DFT results

[HSE06 on r²SCAN+rVV10 geometries] AlN (wurtzite), In content 8.33% of cation sites, (0001) film at -3% biaxial strain, one quasi-random Al44In4N48 cell (remark: this method missed its lab check): calculated bandgap (counting any defect levels) = 5.06 eV
[scalar-relativistic r²SCAN] neutral Ca atom interacting with a neutral La atom in vacuum, lowest electronic state found: highest occupied molecular orbital (HOMO) energy at r = 1.2 Å = -3.04 eV, highest occupied molecular orbital (HOMO) energy at r = 1.3 Å = -3.54 eV, highest occupied molecular orbital (HOMO) energy at r = 1.4 Å = -3.07 eV, highest occupied molecular orbital (HOMO) energy at r = 1.5 Å = -3.19 eV, highest occupied molecular orbital (HOMO) energy at r = 1.6 Å = -2.88 eV, highest occupied molecular orbital (HOMO) energy at r = 1.8 Å = -2.48 eV